First-principles data

MACE-MPA-0 (machine-learned potential) run on Ba2CoAgN (P4/mmm), neutral Co-site vacancy, 30-atom cell, μi = μi(pure element) finished: formation enthalpy = 0.92 eV
HSE run on AgAl7 (P4/mmm), neutral Al-site vacancy (site 1 of 4), Al-rich limit, 32-atom supercell (remark: doubtful: it includes the strain energy of another functional's geometry) finished: formation enthalpy = 0.69 eV
DFT-LDA run on Pb3Zr2TiO9 (P3m1), neutral O vacancy (next to 1 Ti and 1 Zr), 30-atom cell, from the pure elements (remark: doubtful: it includes the strain energy of another functional's geometry) finished: formation enthalpy = 5.10 eV
GGA-PBEsol run on Cr2Ti2NbN5 (I4mm), neutral Cr-site vacancy (site 2 of 2), 50-atom cell, μi = μi(pure element) (remark: not the ground state) finished: formation enthalpy = 0.72 eV
PET-OMat-S (machine-learned potential) run on Ca2LaAlN (P4/mmm), neutral Ca antisite on the La site, 30-atom cell, μi = μi(pure element) finished: formation enthalpy = 0.49 eV
GGA-PBEsol run on B5N3P2 (Imm2), neutral B-on-P antisite, 70-atom cell, from the pure elements (remark: doubtful: the cell isn't fully relaxed) finished: formation enthalpy = 0.33 eV
GGA-PBEsol run on MgHgS2 (R-3m), neutral Mg vacancy, 28-atom cell, from the pure elements finished: formation enthalpy = 5.66 eV
optB86b-vdW run on In2Al6P5As3 (P3m1), neutral As antisite on the Al site (site 4 of 6), 64-atom cell, μi = μi(pure element) (remark: doubtful: it includes the strain energy of another functional's geometry) finished: formation enthalpy = 2.39 eV
GGA-PBEsol run on Ta3W3Mo (Cm), neutral Ta-site vacancy (site 3 of 3), 28-atom cell, μi = μi(pure element) finished: formation enthalpy = 4.05 eV
GGA-PBEsol run on CaPtGe (P31m), neutral Pt interstitial, 27-atom cell, from the pure elements finished: formation enthalpy = 1.14 eV
HSE run on LaZr2Ir2 (I4/mmm), neutral Zr-site vacancy, 25-atom cell, μi = μi(pure element) (remark: doubtful: it includes the strain energy of another functional's geometry) finished: formation enthalpy = 3.77 eV
DFT-LDA run on Ni4Ag3In3 (P-3m1), neutral In antisite on the Ag site (11-fold site), 30-atom cell, μi = μi(pure element) (remark: doubtful: it includes the strain energy of another functional's geometry) finished: formation enthalpy = -0.81 eV
PET-OMat-S (machine-learned potential) run on Ca2YCu9 (C2/m), neutral Cu vacancy (site 2 of 3), 36-atom cell, from the pure elements finished: formation enthalpy = 0.94 eV
HSE run on Ga5Al3N4P4 (R3m), neutral Ga antisite on the Al site (next to 3 N and 1 P), 48-atom cell, μi = μi(pure element) (remark: doubtful: it includes the strain energy of another functional's geometry) finished: formation enthalpy = 1.11 eV
OFR2 run on TaW4MoN6 (P3m1), neutral W-site vacancy (site 1 of 4), 48-atom cell, μi = μi(pure element) (remark: doubtful: it includes the strain energy of another functional's geometry) finished: formation enthalpy = 1.04 eV
GGA-PBEsol run on Co4GaAl3 (Pmmm), neutral Al-site vacancy (site 1 of 2), 32-atom cell, μi = μi(pure element) finished: formation enthalpy = 3.32 eV